DFT results

## beta-zinc pyrovanadate, (110) surface plane
G0W0@r2SCAN, with the vacuum from r2SCAN results
G0W0 ionization potential: 8.44 eV
G0W0 electron affinity: 4.78 eV